crystal & symmetry & system & functional & result \\
\hline
V$_2$O$_5$ & Cc, No. 9 & C at the O position, at (0.39, 0.24, 0.61), Wyckoff 4a & DD-RSH-CAM & transition level ε(+4/+3) measured from the VBM 1.51 eV \\
NbInO$_4$ & C2/m, No. 12 & Nb vacancy defect & r2SCAN with HSE06 band edges & transition level ε(-2/-5) measured from the VBM 2.96 eV; transition level ε(-2/-5) measured down from the CBM 2.09 eV \\